Relaxed structures from a DFT study of one S atom on free-standing graphene with a 21.8° tilt boundary of pentagons and heptagons

They can include metastable forms, forms that only their symmetry keeps from distorting, and reference structures, such as a clean host or a free molecule. Many lattices were held, and may come from another functional. Learned potentials proposed many of the starting structures, and made any amorphous part.

A sheet (96 C and 1 S atoms), relaxed in r2SCAN+rVV10:
97
Lattice="13.0581 0 0 0 19.3566 0 0 0 14" pbc="T T F"
C 4.224 7.156 5.741
C 2.809 7.303 5.723
C 6.511 7.964 5.726
C 13.041 7.963 5.742
C 5.121 8.291 5.717
C 11.65 8.29 5.749
C 2.325 8.574 5.666
C 8.858 8.571 5.688
C 0.971 8.962 5.686
C 7.499 8.963 5.689
C 3.179 9.678 5.652
C 4.566 9.678 5.688
C 9.71 9.678 5.682
C 11.096 9.678 5.719
C 0.971 10.395 5.686
C 7.499 10.393 5.689
C 2.325 10.783 5.666
C 8.858 10.786 5.688
C 5.121 11.065 5.717
C 11.65 11.067 5.749
C 6.511 11.393 5.726
C 13.041 11.393 5.742
C 2.809 12.054 5.724
C 4.224 12.2 5.742
C 3.741 4.741 5.846
C 6.066 5.513 5.814
C 4.681 5.809 5.796
C 1.85 6.267 5.785
C 8.38 6.258 5.802
C 0.455 6.594 5.789
C 6.985 6.59 5.775
C 10.754 7.152 5.783
C 9.339 7.3 5.755
C 9.339 12.057 5.754
C 10.755 12.205 5.783
C 0.455 12.763 5.79
C 6.985 12.767 5.775
C 1.85 13.09 5.786
C 8.38 13.099 5.802
C 4.681 13.547 5.797
C 6.066 13.844 5.814
C 3.741 14.616 5.847
C 5.603 3.083 5.916
C 4.21 3.413 5.905
C 1.382 3.87 5.93
C 7.91 3.86 5.924
C 0 4.163 5.945
C 6.526 4.157 5.877
C 10.275 4.725 5.937
C 2.324 4.945 5.852
C 8.847 4.934 5.89
C 12.594 5.515 5.863
C 11.213 5.805 5.858
C 11.213 13.551 5.859
C 12.594 13.842 5.864
C 2.323 14.411 5.853
C 8.847 14.423 5.89
C 10.276 14.632 5.937
C 0 15.194 5.946
C 6.526 15.199 5.877
C 1.382 15.487 5.931
C 7.91 15.497 5.924
C 4.21 15.944 5.906
C 5.603 16.274 5.917
C 5.082 0.725 6.004
C 3.734 1.108 6.022
C 7.472 1.377 6.029
C 6.072 1.709 5.971
C 3.25 2.382 5.969
C 1.84 2.53 5.988
C 8.364 2.51 6.028
C 1.84 16.827 5.988
C 8.364 16.847 6.028
C 3.25 16.975 5.97
C 6.072 17.648 5.972
C 7.472 17.98 6.03
C 3.734 18.248 6.022
C 5.082 18.631 6.004
C 1.494 0 6.106
C 2.876 0 6.058
C 8.018 0 6.116
C 0.935 1.393 6.096
C 12.144 3.084 6.087
C 10.742 3.413 6.081
C 10.742 15.944 6.081
C 12.144 16.273 6.087
C 0.935 17.964 6.096
C 12.631 1.736 6.216
C 9.778 2.367 6.164
C 9.778 16.99 6.164
C 12.631 17.621 6.216
C 9.411 0 6.313
C 10.239 1.114 6.383
C 10.239 18.243 6.384
C 11.632 0.749 6.612
C 11.632 18.608 6.612
S 11.849 0 8.348

A sheet (96 C and 1 S atoms), relaxed in r2SCAN+rVV10:
97
Lattice="13.0581 0 0 0 19.3566 0 0 0 14" pbc="T T F"
C 2.806 7.303 5.844
C 6.508 7.967 5.834
C 5.111 8.293 5.831
C 2.319 8.572 5.788
C 8.847 8.573 5.799
C 0.963 8.959 5.807
C 7.491 8.958 5.798
C 3.17 9.677 5.775
C 4.558 9.676 5.806
C 9.697 9.678 5.795
C 11.086 9.679 5.833
C 0.963 10.396 5.811
C 7.492 10.397 5.796
C 2.316 10.782 5.794
C 8.844 10.784 5.794
C 5.111 11.062 5.836
C 6.504 11.39 5.833
C 9.329 12.056 5.843
C 8.851 4.942 5.943
C 6.067 5.516 5.915
C 4.681 5.809 5.911
C 11.208 5.814 5.941
C 1.849 6.27 5.907
C 8.378 6.267 5.889
C 0.453 6.597 5.907
C 6.982 6.592 5.874
C 4.22 7.159 5.858
C 10.749 7.163 5.883
C 9.334 7.303 5.854
C 13.036 7.969 5.859
C 11.64 8.296 5.862
C 11.639 11.064 5.863
C 13.034 11.389 5.869
C 2.803 12.051 5.861
C 4.218 12.195 5.873
C 10.744 12.199 5.878
C 0.452 12.759 5.93
C 6.978 12.762 5.87
C 1.845 13.082 5.935
C 8.371 13.089 5.876
C 4.678 13.542 5.933
C 11.203 13.545 5.939
C 6.059 13.838 5.923
C 8.842 14.417 5.924
C 8.036 0 6.023
C 9.425 -0.001 6.042
C 7.486 1.387 6.02
C 6.093 1.711 6.043
C 9.795 2.379 6.049
C 8.38 2.521 6.008
C 5.617 3.086 6.014
C 4.22 3.412 6.044
C 10.747 3.418 6.04
C 7.919 3.869 5.968
C 0 4.171 6.04
C 6.532 4.159 5.96
C 3.746 4.741 5.974
C 10.273 4.745 5.972
C 2.322 4.947 5.979
C 12.593 5.524 5.965
C 12.59 13.839 5.988
C 2.322 14.404 6.025
C 3.739 14.614 6.016
C 10.264 14.615 5.952
C 6.521 15.196 5.965
C 7.907 15.488 5.953
C 10.734 15.939 6.01
C 5.606 16.269 6.042
C 8.366 16.838 5.984
C 9.781 16.979 6.007
C 7.476 17.974 6.011
C 10.268 18.249 6.043
C 5.111 0.717 6.127
C 10.284 1.105 6.088
C 12.139 3.098 6.088
C 1.386 3.883 6.054
C 13.052 15.185 6.085
C 1.388 15.472 6.126
C 4.212 15.939 6.095
C 12.124 16.262 6.095
C 6.08 17.647 6.064
C 11.628 18.628 6.125
C 11.634 0.721 6.153
C 3.756 1.107 6.207
C 12.615 1.727 6.175
C 3.269 2.383 6.152
C 1.845 2.538 6.157
C 3.252 16.966 6.241
C 12.575 17.625 6.199
C 5.102 18.639 6.158
C 2.922 0.005 6.328
C 0.944 1.439 6.252
C 1.866 16.789 6.275
C 3.74 18.259 6.281
C 1.505 0.049 6.536
C 0.925 17.925 6.518
S 1.055 18.691 8.225

A sheet (96 C and 1 S atoms), relaxed in r2SCAN+rVV10:
97
Lattice="13.0581 0 0 0 19.3566 0 0 0 14" pbc="T T F"
C 0.985 10.368 5.64
C 2.346 10.749 5.619
C 3.186 9.636 5.715
C 13.05 11.349 5.744
C 2.325 8.534 5.807
C 8.815 8.549 5.84
C 0.972 8.936 5.758
C 9.676 9.656 5.755
C 11.067 9.661 5.804
C 8.835 10.77 5.792
C 11.642 11.04 5.81
C 2.843 12.015 5.759
C 0.48 12.709 5.833
C 11.619 8.292 5.947
C 7.464 8.936 5.905
C 4.561 9.647 5.902
C 7.483 10.385 5.872
C 5.125 11.044 5.94
C 9.334 12.041 5.911
C 4.251 12.183 5.914
C 10.75 12.177 5.904
C 1.886 13.034 5.855
C 9.29 7.287 6.042
C 13.025 7.985 5.978
C 6.516 11.384 5.978
C 11.217 13.518 6.046
C 12.615 13.764 6.011
C 10.709 7.17 6.108
C 2.794 7.293 6.14
C 6.484 7.945 6.102
C 5.093 8.264 6.102
C 7.003 12.762 6.083
C 8.394 13.084 6.087
C 4.725 13.537 6.088
C 2.379 14.335 6.078
C 6.106 13.85 6.202
C 3.797 14.6 6.185
C 0.039 15.069 6.243
C 8.328 6.262 6.271
C 6.939 6.572 6.283
C 0.435 6.654 6.291
C 4.2 7.134 6.26
C 8.874 14.406 6.288
C 10.286 14.591 6.277
C 1.438 15.345 6.279
C 11.156 5.868 6.446
C 1.828 6.306 6.403
C 6.585 15.212 6.418
C 6.03 5.497 6.535
C 4.645 5.79 6.541
C 7.977 15.501 6.496
C 4.277 15.921 6.47
C 8.786 4.962 6.56
C 12.554 5.651 6.587
C 10.768 15.887 6.58
C 12.17 16.076 6.573
C 5.666 16.282 6.584
C 1.926 16.615 6.624
C 10.196 4.822 6.684
C 3.303 16.902 6.722
C 7.879 3.87 6.792
C 6.484 4.141 6.767
C 3.707 4.747 6.83
C 2.29 5.027 6.805
C 8.456 16.85 6.785
C 9.891 16.981 6.909
C 6.113 17.67 6.861
C 5.566 3.068 7.023
C 12.681 17.29 7.031
C 1.017 17.583 7.012
C 7.552 17.983 6.958
C 7.49 1.369 7.147
C 8.363 2.538 7.079
C 4.155 3.406 7.116
C 13.011 4.423 7.098
C 3.701 18.181 7.096
C 5.062 18.62 7.084
C 6.044 1.681 7.15
C 10.644 3.596 7.189
C 1.336 4.067 7.196
C 8.157 19.349 7.224
C 5.004 0.702 7.278
C 9.769 2.465 7.349
C 10.447 18.205 7.399
C 2.776 19.221 7.442
C 9.575 0 7.516
C 3.609 1.07 7.491
C 3.177 2.409 7.468
C 12.019 3.518 7.491
C 1.405 18.83 7.491
C 1.768 2.761 7.649
C 11.879 18.254 7.578
C 10.321 1.217 7.745
C 12.475 2.368 8.073
C 11.649 1.268 8.189
C 0.75 1.961 8.18
S 12.999 0.108 8.381

A sheet (96 C and 1 S atoms), relaxed in r2SCAN+rVV10:
97
Lattice="13.0581 0 0 0 19.3566 0 0 0 14" pbc="T T F"
S 1.351 17.522 5.831
C 1.862 16.828 7.508
C 0.913 18.033 7.58
C 1.375 15.463 7.739
C 2.314 14.416 7.793
C 3.746 14.621 7.798
C 0.001 15.196 7.841
C 4.224 15.952 7.835
C 3.286 16.99 7.795
C 1.505 0.055 7.926
C 8.839 8.577 7.941
C 0.957 8.962 7.947
C 7.486 8.962 7.942
C 3.164 9.681 7.935
C 4.552 9.682 7.938
C 9.692 9.682 7.928
C 11.08 9.682 7.934
C 0.958 10.401 7.92
C 7.486 10.403 7.927
C 2.313 10.786 7.911
C 8.842 10.788 7.923
C 5.106 11.068 7.912
C 11.636 11.066 7.926
C 6.502 11.394 7.92
C 13.03 11.39 7.909
C 2.801 12.056 7.88
C 9.33 12.059 7.934
C 4.215 12.2 7.878
C 10.745 12.201 7.933
C 0.45 12.766 7.881
C 6.978 12.77 7.926
C 1.842 13.089 7.857
C 8.374 13.096 7.946
C 4.675 13.554 7.856
C 11.205 13.551 7.933
C 6.063 13.845 7.907
C 12.591 13.844 7.892
C 5.614 16.277 7.95
C 12.131 16.282 7.907
C 12.576 17.652 7.89
C 11.624 0.728 8.024
C 0.948 1.404 7.975
C 12.604 1.72 7.978
C 1.841 2.536 8.041
C 12.13 3.092 7.99
C 10.736 3.416 8.012
C 1.378 3.881 8.02
C 13.049 4.169 7.99
C 10.264 4.744 8.003
C 2.314 4.948 8.029
C 8.84 4.942 8.022
C 6.056 5.519 8.038
C 12.585 5.522 7.982
C 4.673 5.814 8.031
C 11.199 5.814 7.98
C 1.84 6.273 7.998
C 8.368 6.27 7.997
C 0.446 6.598 7.979
C 6.974 6.597 8.001
C 4.213 7.164 7.994
C 10.74 7.164 7.965
C 2.798 7.306 7.985
C 9.325 7.305 7.965
C 6.5 7.97 7.97
C 13.029 7.972 7.959
C 5.105 8.297 7.969
C 11.633 8.297 7.951
C 2.312 8.577 7.956
C 8.849 14.421 7.976
C 10.271 14.621 7.967
C 6.53 15.199 7.953
C 7.911 15.493 8.001
C 10.745 15.95 7.989
C 6.079 17.648 8.042
C 3.736 18.248 8.003
C 11.623 18.639 8.043
C 2.876 0.011 8.06
C 8.028 0.002 8.123
C 9.417 0.003 8.137
C 10.27 1.109 8.085
C 7.472 1.386 8.115
C 6.074 1.711 8.143
C 3.248 2.384 8.116
C 9.781 2.38 8.059
C 8.364 2.52 8.083
C 5.601 3.087 8.118
C 4.208 3.418 8.104
C 7.905 3.871 8.062
C 6.52 4.164 8.075
C 3.736 4.744 8.055
C 8.368 16.842 8.058
C 9.784 16.984 8.069
C 7.476 17.974 8.085
C 10.264 18.253 8.122
C 5.089 18.636 8.095
C 5.087 0.717 8.169
C 3.73 1.106 8.164

A sheet (96 C and 1 S atoms), relaxed in r2SCAN+rVV10:
97
Lattice="13.0581 0 0 0 19.3566 0 0 0 14" pbc="T T F"
C 2.316 8.57 5.742
C 8.844 8.572 5.717
C 7.491 8.957 5.725
C 3.166 9.678 5.732
C 9.695 9.679 5.721
C 7.49 10.402 5.734
C 2.314 10.785 5.746
C 8.844 10.787 5.734
C 6.065 5.514 5.839
C 4.679 5.808 5.843
C 11.207 5.806 5.849
C 1.847 6.263 5.842
C 8.377 6.264 5.799
C 0.452 6.59 5.833
C 6.982 6.591 5.794
C 4.218 7.158 5.8
C 10.747 7.158 5.793
C 2.803 7.299 5.79
C 9.332 7.299 5.763
C 6.506 7.966 5.763
C 13.035 7.966 5.79
C 5.109 8.293 5.773
C 11.637 8.292 5.783
C 0.961 8.955 5.754
C 4.555 9.678 5.755
C 11.083 9.678 5.762
C 0.961 10.399 5.757
C 5.108 11.067 5.778
C 11.636 11.064 5.802
C 6.506 11.393 5.777
C 13.035 11.388 5.806
C 2.801 12.058 5.797
C 9.332 12.058 5.803
C 4.218 12.199 5.806
C 10.747 12.197 5.836
C 6.982 12.768 5.822
C 8.377 13.095 5.849
C 4.678 13.551 5.846
C 5.614 3.084 5.924
C 4.218 3.411 5.936
C 7.918 3.864 5.896
C 6.531 4.159 5.882
C 3.745 4.738 5.896
C 10.274 4.737 5.887
C 2.321 4.936 5.904
C 8.852 4.935 5.858
C 12.593 5.514 5.878
C 0.452 12.762 5.86
C 1.844 13.09 5.858
C 11.207 13.548 5.92
C 6.065 13.844 5.856
C 12.591 13.836 5.935
C 2.316 14.423 5.916
C 8.85 14.422 5.939
C 3.744 14.621 5.887
C 6.532 15.199 5.907
C 4.218 15.946 5.909
C 5.613 16.274 5.921
C 3.263 16.982 5.942
C 2.903 0 6.002
C 5.107 0.721 5.966
C 3.751 1.105 5.987
C 7.487 1.38 5.994
C 6.091 1.709 5.954
C 3.262 2.376 5.987
C 9.794 2.375 6.045
C 1.845 2.515 6.025
C 8.38 2.514 5.973
C 12.141 3.086 6.034
C 10.748 3.407 5.986
C 1.386 3.867 5.97
C 0 4.161 5.956
C 10.275 14.62 5.992
C 13.054 15.187 6.032
C 1.386 15.486 6.001
C 7.917 15.492 5.965
C 1.848 16.845 6.006
C 6.086 17.648 5.958
C 7.487 17.976 6.041
C 3.75 18.253 5.96
C 5.107 18.636 5.953
C 0.955 1.382 6.106
C 10.752 15.94 6.148
C 8.376 16.843 6.073
C 0.98 17.978 6.115
C 1.511 19.352 6.083
C 8.033 19.351 6.097
C 10.28 1.108 6.234
C 12.616 1.716 6.165
C 12.134 16.24 6.18
C 9.783 16.985 6.237
C 11.625 0.752 6.326
C 9.419 19.351 6.281
C 12.652 17.614 6.449
C 10.238 18.247 6.426
C 11.628 18.658 6.631
S 12.299 18.141 8.283

A sheet (96 C and 1 S atoms), relaxed in r2SCAN+rVV10:
97
Lattice="13.0581 0 0 0 19.3566 0 0 0 14" pbc="T T F"
C 8.023 0.002 5.908
C 9.409 0.003 5.915
C 5.09 0.722 5.89
C 3.741 1.113 5.898
C 10.261 1.105 5.917
C 7.471 1.384 5.886
C 6.077 1.713 5.88
C 3.254 2.386 5.919
C 9.781 2.374 5.898
C 8.365 2.518 5.881
C 5.605 3.087 5.879
C 4.213 3.419 5.898
C 10.743 3.413 5.928
C 7.908 3.868 5.881
C 6.526 4.163 5.88
C 3.741 4.745 5.908
C 10.272 4.735 5.916
C 2.322 4.949 5.928
C 8.847 4.939 5.894
C 6.063 5.518 5.888
C 12.592 5.518 5.942
C 4.68 5.814 5.898
C 11.21 5.811 5.929
C 1.847 6.271 5.923
C 8.376 6.264 5.896
C 0.453 6.597 5.933
C 6.982 6.594 5.892
C 4.221 7.161 5.904
C 10.751 7.158 5.924
C 2.807 7.307 5.909
C 9.336 7.302 5.908
C 6.508 7.966 5.901
C 13.037 7.968 5.933
C 5.118 8.294 5.906
C 11.646 8.293 5.936
C 2.321 8.577 5.91
C 8.852 8.572 5.909
C 0.967 8.965 5.926
C 7.496 8.961 5.908
C 3.175 9.681 5.914
C 4.562 9.68 5.918
C 9.705 9.677 5.929
C 11.093 9.679 5.945
C 0.968 10.397 5.943
C 7.496 10.391 5.928
C 2.323 10.785 5.936
C 8.853 10.78 5.94
C 5.117 11.062 5.939
C 6.509 11.387 5.944
C 7.47 17.97 5.948
C 5.087 18.635 5.947
C 2.888 0.012 5.979
C 11.622 0.712 6.007
C 0.949 1.4 6.041
C 12.614 1.715 6.021
C 1.846 2.535 5.974
C 12.139 3.083 5.97
C 1.383 3.876 5.956
C -0.001 4.164 5.961
C 11.645 11.062 5.975
C 13.04 11.393 5.977
C 9.337 12.05 5.974
C 2.808 12.055 5.966
C 4.224 12.197 5.963
C 10.751 12.192 5.995
C 0.453 12.76 6.012
C 6.983 12.758 5.966
C 1.851 13.091 6.007
C 8.377 13.086 5.983
C 4.684 13.542 5.984
C 11.209 13.542 6.038
C 6.067 13.835 5.978
C 2.327 14.412 6.042
C 8.848 14.409 6.009
C 3.747 14.613 6.017
C 10.27 14.609 6.047
C 6.532 15.19 5.983
C 7.914 15.485 5.998
C 4.223 15.938 6.016
C 5.614 16.267 5.983
C 8.371 16.835 5.996
C 9.78 16.982 6.047
C 6.084 17.641 5.956
C 3.745 18.251 6.012
C 10.264 18.255 5.997
C 1.52 0.043 6.08
C 12.591 13.838 6.058
C 13.047 15.191 6.127
C 1.394 15.493 6.113
C 10.739 15.934 6.099
C 1.871 16.806 6.145
C 3.265 16.971 6.057
C 11.605 18.658 6.071
C 12.122 16.239 6.181
C 12.58 17.647 6.377
C 0.978 17.996 6.378
S 0.278 17.927 8.121
